Computed values

transition-state theory on optB88-vdW//r2SCAN+rVV10 gives the reaction [C2H3O2]* + HfCpCl3 → Cl* + [C2H3O2]Hf(C5H5)Cl2* (HfCpCl3 = trichloro(cyclopentadienyl)hafnium) at a full inhibitor layer of acetic acid (bound by AcOH → C2H3O2* + ½ H2; 6.7 per nm²) on bare Cu(111) surface (1.48 nm² supercell, gas pressure 10 Pa) (remark: not checked against measurements; with estimated vibrations) an Arrhenius activation energy at 250 °C, relative to the adsorbed state of 1.01 eV, a log10 of the first-order rate constant for reaction of the adsorbed species, in s⁻¹, at 250 °C of 3.0, a log10(k_rev/s⁻¹) at 250 °C of -0.6 and a log10 of the site-normalized forward reaction rate in s⁻¹ at 250 °C, treating the reaction as irreversible of -6.5.
transition-state theory on optB88-vdW//r2SCAN+rVV10 gives the reaction MoCl5 → MoCl4* + Cl* at a full inhibitor layer of 3-hexyne (bound by hexyne + H* → C6H11*; 2.8 per nm²) on model of the native oxide film on cobalt, wurtzite CoO(0001) with bridging OH at a surface density of 5.7 nm⁻² (1.40 nm² supercell, gas pressure 10 Pa) (remark: not checked against measurements; from a constrained structure, not a true saddle; its electronic state is in doubt; the adsorbed precursor is ionized, so this holds only at about one per cell; this method nearly closes the oxide's gap; with estimated vibrations) an Arrhenius activation energy at 400 °C, relative to the adsorbed state of 1.54 eV, a log10 of the first-order rate constant for reaction of the adsorbed species, in s⁻¹, at 400 °C of 0.6 and a log10 of the site-normalized forward reaction rate in s⁻¹ at 400 °C, treating the reaction as irreversible of -3.6.
transition-state theory on rev-vdW-DF2//r2SCAN+rVV10 predicts that the reaction O-H* + Ru(tmm)(CO)3 → O-Ru(CO)3(tmm·H)* (Ru(tmm)(CO)3 = tricarbonyl(trimethylenemethane)ruthenium) at a full inhibitor layer of butanethiol (bound by BuSH + OH* → C4H9S* + H2O; 4.1 per nm²), less one molecule per cell, on amorphous MoO3 with 4.1 × 10¹⁴ OH/cm² (model of Mo native oxide) (1.46 nm² supercell, gas pressure 10 Pa) (remark: not checked against measurements; from a constrained structure, not a true saddle; one patch of a glass that a learned potential made; with estimated vibrations) has an Arrhenius activation energy at 250 °C, relative to the adsorbed state of 1.74 eV, a log10 of the first-order rate constant for reaction of the adsorbed species, in s⁻¹, at 250 °C of -3.6, a log10(k_rev/s⁻¹) at 250 °C of 0.9 and a log10 of the site-normalized forward reaction rate in s⁻¹ at 250 °C, treating the reaction as irreversible of -11.3.
transition-state theory on r2SCAN+rVV10 gives the reaction O-H* + HfCl4 → O-HfCl3* + HCl at a full inhibitor layer of butyl(dimethylamino)dimethylsilane (bound by SiMe2(nBu)(NMe2) + H* → SiC6H15* + C2H7N; 2.5 per nm²), less one molecule per cell, on amorphous HfO2 with 6.7 OH per nm² (1.19 nm² cell, gas at 10 Pa) (remark: not checked against measurements; one patch of a glass that a learned potential made; with estimated vibrations) an Arrhenius activation energy at 250 °C, relative to the adsorbed state of 1.10 eV, a log10 of the first-order rate constant for reaction of the adsorbed species, in s⁻¹, at 250 °C of 2.5, a log10(k_rev/s⁻¹) at 250 °C of 10.8 and a log10 of the reaction probability at 250 °C of -0.1.
transition-state theory on r2SCAN+rVV10 predicts that the reaction Ru(EtCp)2 → C14H17Ru* + H* (by C-H scission, on the surface's metal atoms; Ru(EtCp)2 = bis(ethylcyclopentadienyl)ruthenium) at a full inhibitor layer of (dimethylamino)trimethylsilane (bound by SiMe3(NMe2) → SiC3H9* + C2H6N*; 1.2 per nm²), less one molecule per cell, on W(110)-(2×1)-O (0.5 ML, threefold hollow sites) (1.70 nm² supercell, gas pressure 10 Pa) (remark: not checked against measurements; with estimated vibrations) has an Arrhenius activation energy at 250 °C, relative to the adsorbed state of 0.60 eV, a log10 of the first-order pre-exponential factor for reaction of the adsorbed species in s⁻¹ at 250 °C of 13.5, a log10 of the first-order rate constant for reaction of the adsorbed species, in s⁻¹, at 250 °C of 7.7, a log10(k_rev/s⁻¹) at 250 °C of 6.4 and a log10 of the reaction probability at 250 °C of -0.6.
transition-state theory on ωB97M-V//r2SCAN+rVV10 predicts that the reaction O-H* + MoO2Cl2 → O-MoO2Cl* + HCl at a full inhibitor layer of pinacolborane (bound by HBpin + H* → BC6H12O2* + H2; 2.7 per nm²), less one molecule per cell, on a-Al2O3 with an OH site density of 7.2 sites/nm² (1.11 nm² supercell, gas pressure 10 Pa) (remark: not checked against measurements; one patch of a glass that a learned potential made; the slab has a lower form; with estimated vibrations) has an Arrhenius activation energy at 400 °C, relative to the adsorbed state of 1.09 eV, a log10 of the first-order rate constant for reaction of the adsorbed species, in s⁻¹, at 400 °C of 5.1 and a log10 of the reaction probability at 400 °C of -1.6.
transition-state theory on rev-vdW-DF2//r2SCAN+rVV10 predicts that the reaction MoO2Cl2 → MoO2Cl* + Cl* at a full inhibitor layer of aniline (bound by aniline → C6H6N* + ½ H2; 4.0 per nm²) on Ru(0001) with a (2×2) overlayer of 0.25 ML O in hcp hollow sites (1.76 nm² supercell, gas pressure 10 Pa) (remark: not checked against measurements; from a constrained structure, not a true saddle; the inhibitors move aside, over an unknown barrier; the top may be a constrained point on the way into the layer; with estimated vibrations) has an Arrhenius activation energy at 400 °C, relative to the adsorbed state of 1.39 eV, a log10 of the first-order rate constant for reaction of the adsorbed species, in s⁻¹, at 400 °C of 2.1, a log10(k_rev/s⁻¹) at 400 °C of 9.2 and a log10 of the site-normalized forward reaction rate in s⁻¹ at 400 °C, treating the reaction as irreversible of -7.0.
transition-state theory on optB88-vdW//r2SCAN+rVV10 gives the reaction [C4H12NSi]* + CoCp(CO)2 → [C4H12NSi]Co(C5H5)(CO)* + CO (CoCp(CO)2 = dicarbonyl(cyclopentadienyl)cobalt) at a full inhibitor layer of bis(dimethylamino)dimethylsilane (bound by SiMe2(NMe2)2 + H* → SiC4H12N* + C2H7N; 2.1 per nm²) on a-SiO2 with an OH site density of 4.1 sites/nm² (1.45 nm² supercell, gas pressure 10 Pa) (remark: not checked against measurements; one patch of a glass that a learned potential made; the slab has a lower form; with estimated vibrations) an Arrhenius activation energy at 250 °C, relative to the adsorbed state of 2.07 eV, a log10 of the first-order rate constant for reaction of the adsorbed species, in s⁻¹, at 250 °C of -7.1, a log10(k_rev/s⁻¹) at 250 °C of 11.7, an Arrhenius activation energy for desorption of the gaseous product at 250 °C of 0.22 eV, a log10 of the rate coefficient for desorption of the gaseous product in s⁻¹ at 250 °C of 12.7 and a log10 of the reaction probability at 250 °C of -17.3.
transition-state theory on optB88-vdW//r2SCAN+rVV10 gives the reaction Mo(CO)6 → Mo(CO)5* + CO* at a full inhibitor layer of bis(dimethylamino)dimethylsilane (bound by SiMe2(NMe2)2 → SiC4H12N* + C2H6N*; 1.1 per nm²), less one molecule per cell, on clean TiN(100) (1.78 nm² supercell, gas pressure 10 Pa) (remark: not checked against measurements; from a constrained structure, not a true saddle; its electronic state is in doubt; with estimated vibrations) an Arrhenius activation energy at 250 °C, relative to the adsorbed state of 0.26 eV, a log10 of the first-order rate constant for reaction of the adsorbed species, in s⁻¹, at 250 °C of 10.6, a log10(k_rev/s⁻¹) at 250 °C of 6.6 and a log10 of the site-normalized forward reaction rate in s⁻¹ at 250 °C, treating the reaction as irreversible of 4.2.
transition-state theory on optB88-vdW//r2SCAN+rVV10 gives the reaction MoCl5 → MoCl4(Cl)* + Cl* (in which the surface's Si-Cl bond parts, with what it took from the surface in brackets) on silicon (100) surface, 2×1 dimer reconstruction, with one chlorine atom on each dimer atom (1.18 nm² supercell, gas pressure 10 Pa) (remark: r2SCAN+rVV10 missed its lab check on sticking probabilities) an Arrhenius activation energy at 250 °C, relative to the adsorbed state of 0.72 eV, a log10 of the first-order rate constant for reaction of the adsorbed species, in s⁻¹, at 250 °C of 4.2, a log10(k_rev/s⁻¹) at 250 °C of 4.9 and a log10 of the site-normalized forward reaction rate in s⁻¹ at 250 °C, treating the reaction as irreversible of -4.3.
transition-state theory on optB88-vdW//r2SCAN+rVV10 gives the reaction Ru(chd)(C6H5)* + H2 → Ru(C6H5)(H2)* + chd (with the co-reactant's H-H bond parted) on Cu2O(100) with 5.6 bridging OH per nm² (a model of copper's native oxide), carrying the product of Ru(C6H6)(chd) → C12H13Ru* + H* (by C-H scission, and then H2O leaves to the gas, taking the surface's OH with it) (1.43 nm² supercell, gas pressure 10 Pa) (remark: not checked against measurements; a higher saddle may lie on the way; a lower path may exist; an unconfirmed saddle; the precursor's own reaction is doubtful; the saddle may be that of another motion; with estimated vibrations) an Arrhenius activation energy at 250 °C, relative to the adsorbed state of 1.15 eV, a log10 of the first-order rate constant for reaction of the adsorbed species, in s⁻¹, at 250 °C of 1.1, a log10(k_rev/s⁻¹) at 250 °C of 6.9 and a log10 of the reaction probability at 250 °C of -11.8.
transition-state theory on r2SCAN+rVV10 predicts that the reaction HfCl4 → HfCl3* + Cl* at a full inhibitor layer of pyridine (bound by pyridine → C5H4N* + ½ H2; 4.2 per nm²), less one molecule per cell, on bare Pt(111) surface (1.67 nm² supercell, gas pressure 10 Pa) (remark: not checked against measurements; from a constrained structure, not a true saddle; the inhibitors move aside, over an unknown barrier; the top may be a constrained point on the way into the layer; with estimated vibrations) has an Arrhenius activation energy at 250 °C, relative to the adsorbed state of 0.37 eV, a log10 of the first-order pre-exponential factor for reaction of the adsorbed species in s⁻¹ at 250 °C of 13.5, a log10 of the first-order rate constant for reaction of the adsorbed species, in s⁻¹, at 250 °C of 10.0, a log10(k_rev/s⁻¹) at 250 °C of 3.0 and a log10 of the site-normalized forward reaction rate in s⁻¹ at 250 °C, treating the reaction as irreversible of 4.1.
transition-state theory on ωB97M-V//r2SCAN+rVV10 gives the reaction MoO2Cl2 → MoO2Cl* + Cl* on OH-terminated hexagonal La2O3(0001) at a coverage of 10.0 OH nm⁻² (1.20 nm² supercell, gas pressure 10 Pa) (remark: r2SCAN+rVV10 missed its lab check on sticking probabilities; a higher saddle may lie on the way; an unconfirmed saddle; includes a surface proton's move; other bonds change too; the slab has a lower form; the surface has many forms, and lower ones may exist; with estimated vibrations) an Arrhenius activation energy at 250 °C, relative to the adsorbed state of 0.16 eV, a log10 of the first-order rate constant for reaction of the adsorbed species, in s⁻¹, at 250 °C of 12.0 and a log10 of the site-normalized forward reaction rate in s⁻¹ at 250 °C, treating the reaction as irreversible of 4.2.
transition-state theory on rev-vdW-DF2//r2SCAN+rVV10 gives the reaction MoCp2H2 → MoH(C5H5)2* + H* (MoCp2H2 = bis(cyclopentadienyl)dihydridomolybdenum) at a full inhibitor layer of acetic acid (bound by AcOH → C2H3O* + O* + ½ H2; 3.9 per nm²) on bare Mo(110) surface (1.54 nm² supercell, gas pressure 10 Pa) (remark: not checked against measurements; a higher saddle may lie on the way; a spectator ligand has slipped on or left its metal; with estimated vibrations) an Arrhenius activation energy at 250 °C, relative to the adsorbed state of 0.64 eV and a log10 of the first-order rate constant for reaction of the adsorbed species, in s⁻¹, at 250 °C of 5.5.
transition-state theory on optB88-vdW//r2SCAN+rVV10 gives the reaction O-[C3H9Si]* + Hf(NMe2)4 → O-Hf(NMe2)3* + [C3H9Si]NMe2 (Hf(NMe2)4 = tetrakis(dimethylamido)hafnium) at a full inhibitor layer of (dimethylamino)trimethylsilane (bound by SiMe3(NMe2) + H* → SiC3H9* + C2H7N; 2.3 per nm²) on hydroxylated rutile SnO2 (110) slab with 4.7 terminal OH/nm² and 4.7 bridging OH/nm² (1.29 nm² supercell, gas pressure 10 Pa) (remark: not checked against measurements; a higher saddle may lie on the way; an unconfirmed saddle; may be too low, as electrons probably enter the slab's coarsely sampled conduction band; other bonds change too; sensitive to the slab's thickness; the true top may be higher; with estimated vibrations) an Arrhenius activation energy at 250 °C, relative to the adsorbed state of 1.65 eV, a log10 of the first-order rate constant for reaction of the adsorbed species, in s⁻¹, at 250 °C of -6.0, a log10(k_rev/s⁻¹) at 250 °C of -12.8 and a log10 of the reaction probability at 250 °C of -18.1.
transition-state theory on HSE06-D3(BJ)//r2SCAN+rVV10 gives the reaction Ru(chd)(CO)2* + H2 → Ru(chd)(CO)2(H2) (which leaves the surface) on β-Si3N4(0001) with 6.0 OH and 6.0 NH per nm², carrying the product of Ru(chd)(CO)3 → Ru(chd)(CO)2* + CO (1.50 nm² supercell, gas pressure 10 Pa) (remark: not checked against measurements; the reference surface relaxed to a lower form; the slab has a lower form) an Arrhenius activation energy at 250 °C, relative to the adsorbed state of 0.42 eV, a log10 of the first-order rate constant for reaction of the adsorbed species, in s⁻¹, at 250 °C of 8.3, a log10(k_rev/s⁻¹) at 250 °C of 7.7 and a log10 of the reaction probability at 250 °C of -4.7.
transition-state theory on rev-vdW-DF2//r2SCAN+rVV10 predicts that the reaction Ru(PhEt)(Et-chd) → Ru(PhEt)* + Et-chd (with further changes of bonds; Ru(PhEt)(Et-chd) = (1-ethyl-1,4-cyclohexadiene)(ethylbenzene)ruthenium) on 4H-SiC(0001) with 1 ML of OH (one atop each surface Si) (0.98 nm² supercell, gas pressure 10 Pa) (remark: this method missed its lab check on sticking probabilities; a lower path may exist; crowded by its periodic images; from a constrained structure, not a true saddle; on the hexagonally stacked one of this polytype's two terraces; with estimated vibrations) has an Arrhenius activation energy at 250 °C, relative to the adsorbed state of 2.76 eV and a log10 of the first-order rate constant for reaction of the adsorbed species, in s⁻¹, at 250 °C of -13.7.
transition-state theory on r2SCAN+rVV10 predicts that the reaction Mo(PhEt)(PhEt·H)* + H2 → MoH(PhEt)* + PhEt·H2 on amorphous TiO2 with 4.1 OH per nm² after the reaction O-H* + Mo(PhEt)2 → O-Mo(PhEt)(PhEt·H)* (1.46 nm² supercell, gas pressure 10 Pa) (remark: not checked against measurements; a lower path may exist; one patch of a glass that a learned potential made; other bonds change too; the precursor's own reaction is doubtful) has an Arrhenius activation energy at 250 °C, relative to the adsorbed state of 0.75 eV, a log10 of the first-order pre-exponential factor for reaction of the adsorbed species in s⁻¹ at 250 °C of 10.7, a log10 of the first-order rate constant for reaction of the adsorbed species, in s⁻¹, at 250 °C of 3.5, a log10(k_rev/s⁻¹) at 250 °C of 13.0 and a log10 of the reaction probability at 250 °C of -10.5.
transition-state theory on r2SCAN+rVV10 predicts that the reaction Mo(PhEt)2 → Mo(PhEt)* + PhEt (Mo(PhEt)2 = bis(ethylbenzene)molybdenum) on amorphous WO3 with 4.1 OH per nm² (a model of tungsten's native oxide) (1.46 nm² cell, gas at 10 Pa) (remark: this method missed its lab check on sticking probabilities; a lower path may exist; an electron probably moves on adsorption; an upper limit; from a constrained structure, not a true saddle; its electronic state is in doubt; one patch of a glass that a learned potential made; the adsorbed molecule is an ion; with estimated vibrations) has an Arrhenius activation energy at 250 °C, relative to the adsorbed state of 1.12 eV, a log10 of the first-order pre-exponential factor for reaction of the adsorbed species in s⁻¹ at 250 °C of 11.1 and a log10 of the first-order rate constant for reaction of the adsorbed species, in s⁻¹, at 250 °C of 0.3.
transition-state theory on rev-vdW-DF2//r2SCAN+rVV10 predicts that the reaction Ru(tmm)(CO)3 → Ru(tmm)(CO)2* + CO* (Ru(tmm)(CO)3 = tricarbonyl(trimethylenemethane)ruthenium) at a full inhibitor layer of (dimethylamino)trimethylsilane (bound by SiMe3(NMe2) → SiC4H12N* + CH3*; 1.1 per nm²) on clean tungsten-terminated WC(0001) (0.88 nm² supercell, gas pressure 10 Pa) (remark: not checked against measurements; with estimated vibrations) has an Arrhenius activation energy at 250 °C, relative to the adsorbed state of 0.20 eV, a log10 of the first-order rate constant for reaction of the adsorbed species, in s⁻¹, at 250 °C of 11.2, a log10(k_rev/s⁻¹) at 250 °C of 8.6 and a log10 of the site-normalized forward reaction rate in s⁻¹ at 250 °C, treating the reaction as irreversible of 4.2.
transition-state theory on rev-vdW-DF2//r2SCAN+rVV10 predicts that the reaction Ru(PhEt)* + H2 → Ru(H2)* + PhEt (with the co-reactant's H-H bond parted) on AlN(0001), with NH2 on three in four of the top Al atoms and NH3 on the rest, carrying the product of Ru(PhEt)(Et-chd) → Ru(PhEt)* + Et-chd (1.00 nm² cell, gas at 10 Pa) (remark: not checked against measurements; a higher saddle may lie on the way; a lower path may exist; includes a rearrangement of the surface; the polar slab has an unscreened field; the precursor's own reaction is doubtful) has an Arrhenius activation energy at 250 °C, relative to the adsorbed state of 0.94 eV and a log10 of the first-order rate constant for reaction of the adsorbed species, in s⁻¹, at 250 °C of 2.5.
transition-state theory on r2SCAN+rVV10 gives the reaction [C4H9S]* + MoO2Cl2 → Cl* + [C4H9S]MoO2Cl at a full inhibitor layer of butanethiol (bound by BuSH + OH* → C4H9S* + H2O; 5.5 per nm²), less one molecule per cell, on hydroxylated w-ZnO(0001) with 5.6 bridging OH nm⁻² (1.44 nm² supercell, gas pressure 10 Pa) (remark: not checked against measurements; from a constrained structure, not a true saddle; the polar slab has an unscreened field; the top may be a constrained point on the way into the layer; with estimated vibrations) an Arrhenius activation energy at 400 °C, relative to the adsorbed state of 0.69 eV, a log10 of the first-order pre-exponential factor for reaction of the adsorbed species in s⁻¹ at 400 °C of 11.1, a log10 of the first-order rate constant for reaction of the adsorbed species, in s⁻¹, at 400 °C of 5.9 and a log10 of the reaction probability at 400 °C of -8.5.